Calculated properties

1. trigonal Ca2ZnO3 (space group No. 164): DFT-HSE06 calculated direct band gap 4.912 eV
2. trigonal CsK2F3 (space group No. 164): DFT-HSE06 calculated direct band gap 7.787 eV